At the RPBE ΔSCF on r²SCAN+rVV10 geometries level, a C atom (bonded to 3 H and Si; one of 3 alike) of intact adsorbed SiMe3F on pristine NiAl(110) (surface coverage 1.08 nm⁻²) (remark: its lab check passed, but had no case like this; the hole is probably overscreened in this small cell) shows a core-level C 1s binding energy (from the Fermi level, calibrated to one measured line) of 284.97 eV.
At the r²SCAN ΔSCF on r²SCAN+rVV10 geometries level, a C atom (bonded to 2 H and 2 C; one of 2 alike) of intact adsorbed BuSH on bare (111)-oriented copper surface (surface coverage 1.14 nm⁻²) (remark: its lab check passed, but had no case like this; the hole is probably overscreened in this small cell) shows a core-level C 1s binding energy (from the Fermi level, calibrated to one measured line) of 284.98 eV.
At the r²SCAN ΔSCF on r²SCAN+rVV10 geometries level, a C atom (bonded to 2 H and 2 C; C-C 1.52 to 1.53 Å) of intact adsorbed butanal on Al2O3 (amorphous, 7.2 surface OH per nm²) (surface coverage 0.90 nm⁻²) (remark: one small patch, and a learned potential made the glass; the surface is metastable, as it has a lower form) shows a core-level C 1s binding energy (from the vacuum level of the adsorbate-free surface, calibrated to one measured line) of 291.11 eV.
According to r²SCAN ΔSCF on r²SCAN+rVV10 geometries, a C atom (in C3H9Si; bonded to 3 H and Si; one of 3 alike) of the adsorbed product of the step O-H* + SiMe3(NMe2) → O-SiMe3* + HNMe2 on hydroxylated wurtzite ZnO(0001) surface with 5.6 OH per nm² in bridge sites (surface coverage 0.92 nm⁻²) (remark: its lab check passed, but had no case like this; the slab has an unscreened polarization field; the slab's own field lowers the top's lines by roughly 0.2 eV against the substrate's; the product may have lower forms) has a core-level C 1s binding energy (from the vacuum level of the adsorbate-free surface, calibrated to one measured line) of 287.83 eV.